First-principles data

[r2SCAN meta-GGA] Ti3GaC2 (P63/mmc), (0001) surface, ending in Ti over C: work function = 4.7 eV